Simulation summary

crystal; system; method; remark; result
substitutional Cu on the Al sublattice at the Σ9 (221)/[1-10] STGB in CsCl-type RuAl; solute concentration at the boundary of 1 atom/0.80 nm²; GGA-PBEsol; not checked against measurements; Rice-Wang strengthening energy per solute atom (positive = strengthening, negative = embrittling), solute in its most stable site on either fracture surface -0.16 eV
nickel impurity at the (10-12)[1-210] symmetric tilt boundary in hexagonal close-packed ruthenium; solute concentration at the boundary of 1 atom/0.69 nm²; RPBE; only its sign in r2SCAN was checked against measurements; Rice-Wang strengthening energy per solute atom (positive = strengthening, negative = embrittling), solute in its most stable site on either fracture surface -0.14 eV
Sc at the fcc Cu Σ5 (310)[001] symmetric tilt GB; solute concentration at the boundary of 1 atom/0.81 nm²; r2SCAN meta-GGA; only its sign was checked against measurements; "Rice-Wang strengthening energy per solute atom (positive = strengthening, negative = embrittling), solute in its most stable site on either fracture surface 0.73 eV; solute-induced change in work of separation, with the solute at its most stable site on either fracture surface 0.14 J/m2"
H at the coincidence boundary between Ru (0001) and WC-prototype TaN (0001) terminated by Ta; areal solute density 1/1.01 nm⁻², commensurate 16:13 surface cells, θ = 13.9°, ε(TaN) = 2.2%, 2.2%; r2SCAN meta-GGA; "this method missed its lab check; an idealized interface, with no sites tried inside the TaN; the host has moments that may be an artifact; the conductor would break within itself first"; "solute-induced change in the work of separation per solute atom in the Rice-Wang model, solute on the TaN side after fracture (negative = embrittling) -1.24 eV; change in interfacial work of separation ΔW_sep per area, solute on the TaN side after fracture -0.20 J/m2"
Ta at the bcc Mo Σ13 (431)[-111] symmetric tilt boundary; solute concentration at the boundary of 1 atom/1.01 nm²; r2SCAN meta-GGA; only its sign was checked against measurements; "Rice-Wang strengthening energy per solute atom (positive = strengthening, negative = embrittling), solute in its most stable site on either fracture surface 0.23 eV; solute-induced change in work of separation, with the solute at its most stable site on either fracture surface 0.04 J/m2"
sulfur at the Σ3 (111)[1-10] symmetric tilt grain boundary in fcc rhodium; solute concentration at the boundary of 1 atom/0.75 nm²; r2SCAN meta-GGA; "only its sign was checked against measurements; the host has moments that may be an artifact"; "Rice-Wang change in work of separation per solute atom, solute left in its as-cleaved position (negative if embrittling) -2.12 eV; change in the Griffith work of interfacial separation due to the solute (solute left at the site where cleavage finds it) -0.45 J/m2"
Al-site P at the [001] symmetric tilt Σ5 (310) boundary in the L1₂ intermetallic Al3Sc; solute concentration at the boundary of 1 atom/1.06 nm²; GGA-PBEsol; not checked against measurements; Rice-Wang strengthening energy per solute atom (positive = strengthening, negative = embrittling), solute in its most stable site on either fracture surface -0.58 eV
Cl replacing Rh at the coincidence interface of RhAl(110) with O-terminated α-quartz SiO2(0001); areal solute density 1/1.25 nm⁻², commensurate 10:6 surface cells, θ = 0°, ε(SiO2) = 0.9%, -1.1%; GGA-PBEsol; "the same calculation in r2SCAN missed its lab check; an idealized interface, with no sites tried inside the SiO2; the partner has distorted; a lower, rearranged form isn't counted; the conductor would break within itself first; the fracture surfaces are metastable; the bare oxygen-rich face may have a lower form"; solute-induced change in the work of separation per solute atom in the Rice-Wang model, solute on the RhAl side after fracture (negative = embrittling) 0.67 eV
interfacial W in the Mo(110)/Si3N4(0001) coincidence interface (beta polymorph of Si3N4); areal solute density 1/1.05 nm⁻², commensurate 15:2 surface cells, θ = 19.5°, ε(Si3N4) = 3.6%, 1.5%; r2SCAN meta-GGA; "this method missed its lab check; an idealized interface, with no sites tried inside the Si3N4; may not be fully relaxed"; "ΔW_sep per solute atom (Rice-Wang), solute on the Mo fracture surface, negative for embrittlement 0.03 eV; ΔW_sep per unit area, solute staying with the Mo slab on separation 0.00 J/m2"
interfacial Mn in the Rh(111)/Si3N4(0001) coincidence interface (beta polymorph of Si3N4); areal solute density 1/1.56 nm⁻², commensurate 25:3 surface cells, θ = 30°, ε(Si3N4) = 2%, 2%; RPBE; "the same calculation in r2SCAN missed its lab check; an idealized interface, with no sites tried inside the Si3N4; includes a transfer of charge that parted faces wouldn't have"; solute-induced change in the work of separation per solute atom in the Rice-Wang model, solute on the Si3N4 side after fracture (negative = embrittling) 0.62 eV
Sn substituting for Si at the (110) twin boundary in MnP-type NiSi; one solute atom per 0.68 nm²; RPBE; "not checked against measurements; the fracture surfaces are metastable"; Rice-Wang change in work of separation per solute atom, solute left in its as-cleaved position (negative if embrittling) -1.35 eV
C at the coincidence heterointerface of Ir(111) on Si-terminated 3C-SiC(111); areal solute density 1/0.77 nm⁻², commensurate 4:3 surface cells, θ = 30°, ε(SiC) = 1.9%, 1.9%; r2SCAN meta-GGA; "this method missed its lab check; an idealized interface, with no sites tried inside the SiC; the conductor would break within itself first; includes a transfer of charge that parted faces wouldn't have"; "solute-induced change in the work of separation per solute atom in the Rice-Wang model, solute on the SiC side after fracture (negative = embrittling) -0.92 eV; change in interfacial work of separation ΔW_sep per area, solute on the SiC side after fracture -0.19 J/m2"
F in an interstitial site at the commensurate RuAl(110)/TiN(111) interface with Ti termination on the TiN side; areal solute density 1/1.64 nm⁻², commensurate 13:21 surface cells, θ = 11.3°, ε(TiN) = 1.7%, -1.2%; RPBE; "the same calculation in r2SCAN missed its lab check; an idealized interface, with no sites tried inside the TiN; the conductor would break within itself first"; solute-induced change in the work of separation per solute atom in the Rice-Wang model, solute on the RuAl side after fracture (negative = embrittling) -1.63 eV
substitutional P at the Ni site of the Σ5 (210)[001] symmetric tilt grain boundary in CsCl-type NiAl; solute concentration at the boundary of 1 atom/0.73 nm²; GGA-PBEsol; not checked against measurements; Rice-Wang change in work of separation per solute atom, solute left in its as-cleaved position (negative if embrittling) -1.28 eV
Mg_Al substitutional defect at the (112) symmetric [1-10]-tilt grain boundary in θ-CuAl2; solute concentration at the boundary of 1 atom/0.83 nm²; RPBE; "not checked against measurements; the fracture surfaces are metastable"; Rice-Wang strengthening energy per solute atom (positive = strengthening, negative = embrittling), solute in its most stable site on either fracture surface -0.08 eV
interfacial P in the Cu(111)/Si3N4(0001) coincidence interface (beta polymorph of Si3N4); areal solute density 1/0.50 nm⁻², commensurate 9:1 surface cells, θ = 0°, ε(Si3N4) = -0.3%, -0.3%; RPBE; "the same calculation in r2SCAN missed its lab check; an idealized interface, with no sites tried inside the Si3N4; the conductor would break within itself first; the fracture surfaces are metastable"; ΔW_sep per solute atom (Rice-Wang), solute on the Cu fracture surface, negative for embrittlement -0.61 eV
interstitial N at the coincidence interface of Al-terminated θ-CuAl2(001) with O-terminated α-quartz SiO2(0001); areal solute density 1/1.08 nm⁻², commensurate 3:5 surface cells, θ = 15°, ε(SiO2) = 3.5%, -0.4%; r2SCAN meta-GGA; "this method missed its lab check; an idealized interface, with no sites tried inside the SiO2; the partner has distorted; the conductor would break within itself first; the fracture surfaces are metastable; the bare oxygen-rich face may have a lower form"; "solute-induced change in the work of separation per solute atom in the Rice-Wang model, solute on the CuAl2 side after fracture (negative = embrittling) 0.40 eV; change in interfacial work of separation ΔW_sep per area, solute on the CuAl2 side after fracture 0.06 J/m2"
Cl replacing Al at the coincidence interface of Al3Sc(111) with O-terminated α-quartz SiO2(0001); areal solute density 1/0.87 nm⁻², commensurate 3:4 surface cells, θ = 30°, ε(SiO2) = 1.7%, 1.7%; r2SCAN meta-GGA; "this method missed its lab check; an idealized interface, with no sites tried inside the SiO2; the partner has distorted; a lower structure may exist; a lower, rearranged form isn't counted; the conductor would break within itself first; the fracture surfaces are metastable; the bare oxygen-rich face may have a lower form"; "solute-induced change in the work of separation per solute atom in the Rice-Wang model, solute on the Al3Sc side after fracture (negative = embrittling) -0.27 eV; change in interfacial work of separation ΔW_sep per area, solute on the Al3Sc side after fracture -0.05 J/m2"
H segregated to the coincidence interface between Mo(110) and N-terminated wurtzite AlN(000-1); areal solute density 1/0.84 nm⁻², commensurate 6:5 surface cells, θ = 19.5°, ε(AlN) = 1.4%, -0.6%; RPBE; "the same calculation in r2SCAN missed its lab check; an idealized interface, with no sites tried inside the AlN; includes a transfer of charge that parted faces wouldn't have"; solute-induced change in the work of separation per solute atom in the Rice-Wang model, solute on the AlN side after fracture (negative = embrittling) -2.56 eV
Co at the Cu(111)/TiN(111) coincidence interface with N-terminated TiN; areal solute density 1/0.66 nm⁻², commensurate 4:3 surface cells, θ = 30°, ε(TiN) = -2.4%, -2.4%; r2SCAN meta-GGA; "this method missed its lab check; an idealized interface, with no sites tried inside the TiN"; "ΔW_sep per solute atom (Rice-Wang), solute on the Cu fracture surface, negative for embrittlement 0.30 eV; ΔW_sep per unit area, solute staying with the Cu slab on separation 0.07 J/m2"
F segregated to the coincidence interface between Mo(110) and TiN(001); areal solute density 1/0.84 nm⁻², commensurate 12:10 surface cells, θ = 26.2°, ε(TiN) = -1.9%, -4.1%; GGA-PBEsol; "the same calculation in r2SCAN missed its lab check; an idealized interface, with no sites tried inside the TiN; the fracture surfaces are metastable"; solute-induced change in the work of separation per solute atom in the Rice-Wang model, solute on the TiN side after fracture (negative = embrittling) -2.35 eV
Ti-for-Co substitution at the Σ11 (113)[1-10] symmetric tilt grain boundary in cubic fluorite-type CoSi2; solute concentration at the boundary of 1 atom/0.94 nm²; r2SCAN meta-GGA; "not checked against measurements; the host has moments that may be an artifact; the fracture surfaces are metastable"; "Rice-Wang strengthening energy per solute atom (positive = strengthening, negative = embrittling), solute in its most stable site on either fracture surface -0.83 eV; solute-induced change in work of separation, with the solute at its most stable site on either fracture surface -0.14 J/m2; energy to transfer the solute from a substitutional site in bulk CoSi2 to its most stable site on either fracture surface -2.16 eV"
Sb substituting for Si at the coincidence interface of Si-terminated CoSi2(111) with Si-terminated 3C-SiC(111); one solute atom per 1.10 nm², matched at 9:13 surface cells, rotated by 13.9°, SiC strained by 1.5% and 1.5%; RPBE; "the same calculation in r2SCAN missed its lab check; an idealized interface, with no sites tried inside the SiC"; solute-induced change in the work of separation per solute atom in the Rice-Wang model, solute on the CoSi2 side after fracture (negative = embrittling) -1.82 eV
magnesium substituted for molybdenum at the (112)[1-10] symmetrical tilt grain boundary in C11b-structured MoSi2; solute concentration at the boundary of 1 atom/0.82 nm²; r2SCAN meta-GGA; not checked against measurements; "Rice-Wang strengthening energy per solute atom (positive = strengthening, negative = embrittling), solute in its most stable site on either fracture surface -1.76 eV; solute-induced change in work of separation, with the solute at its most stable site on either fracture surface -0.34 J/m2; energy to transfer the solute from a substitutional site in bulk MoSi2 to its most stable site on either fracture surface -3.18 eV"
Ti-site Zn at the (011) twin boundary in the C54 phase of TiSi2; one solute per 1.13 nm² of boundary, lattice parameters ordered a < b < c; r2SCAN meta-GGA; "not checked against measurements; the fracture surfaces are metastable"; "Rice-Wang strengthening energy per solute atom (positive = strengthening, negative = embrittling), solute in its most stable site on either fracture surface -2.05 eV; solute-induced change in work of separation, with the solute at its most stable site on either fracture surface -0.29 J/m2; energy to transfer the solute from a substitutional site in bulk TiSi2 to its most stable site on either fracture surface -2.69 eV"
interstitial C at the coincidence interface of tetragonal MoSi2(110) with two sheets of graphene; one solute atom per 0.71 nm², matched at 4:13 surface cells, rotated by 13.9°, graphene strained by 2.1% and 1.8%; RPBE+D4; "the same calculation in r2SCAN missed its lab check; an idealized interface, with no sites tried inside the graphene"; solute-induced change in the work of separation per solute atom in the Rice-Wang model, solute on the MoSi2 side after fracture (negative = embrittling) -0.30 eV
Cl at the coincidence interface of Mo(110) with Si-terminated 3C-SiC(111); one solute atom per 0.84 nm², matched at 6:5 surface cells, rotated by 19.5°, SiC strained by 2.3% and 0.2%; RPBE; "the same calculation in r2SCAN missed its lab check; an idealized interface, with no sites tried inside the SiC; includes a transfer of charge that parted faces wouldn't have"; solute-induced change in the work of separation per solute atom in the Rice-Wang model, solute on the SiC side after fracture (negative = embrittling) -4.13 eV
Cu at the coincidence boundary between Ru (0001) and 3C-SiC (111) terminated by Si; areal solute density 1/0.76 nm⁻², commensurate 4:3 surface cells, θ = 30°, ε(SiC) = 1.4%, 1.4%; GGA-PBEsol; "the same calculation in r2SCAN missed its lab check; an idealized interface, with no sites tried inside the SiC"; ΔW_sep per solute atom (Rice-Wang), solute on the Ru fracture surface, negative for embrittlement -0.18 eV
Cl at the Rh(111)/TiN(111) coincidence interface with Ti-terminated TiN; areal solute density 1/1.00 nm⁻², commensurate 16:13 surface cells, θ = 13.9°, ε(TiN) = -0.4%, -0.4%; GGA-PBEsol; "the same calculation in r2SCAN missed its lab check; an idealized interface, with no sites tried inside the TiN; the conductor would break within itself first"; solute-induced change in the work of separation per solute atom in the Rice-Wang model, solute on the TiN side after fracture (negative = embrittling) -5.65 eV
Si at the CSL interface of Ir(111) with two graphene layers; one solute atom per 0.83 nm², matched at 13:16 surface cells, rotated by 13.9°, graphene strained by -0.5% and -0.5%; RPBE+D4; "the same calculation in r2SCAN missed its lab check; an idealized interface, with no sites tried inside the graphene"; Rice-Wang strengthening potency per solute atom for solute remaining on graphene after fracture (negative for an embrittler) 5.53 eV
fluorine at the Σ3 (112)[1-10] symmetric tilt grain boundary in fcc iridium; solute concentration at the boundary of 1 atom/0.72 nm²; GGA-PBEsol; only its sign in r2SCAN was checked against measurements; Rice-Wang change in work of separation per solute atom, solute left in its as-cleaved position (negative if embrittling) -1.84 eV
S substituting for Si at the (114)[1-10] symmetric tilt grain boundary in C11b WSi2; one solute atom per 0.82 nm²; r2SCAN meta-GGA; not checked against measurements; "Rice-Wang change in work of separation per solute atom, solute left in its as-cleaved position (negative if embrittling) -1.33 eV; change in the Griffith work of interfacial separation due to the solute (solute left at the site where cleavage finds it) -0.26 J/m2; energy to transfer the solute from a substitutional site in bulk WSi2 to the free-surface site where cleavage leaves it -2.91 eV"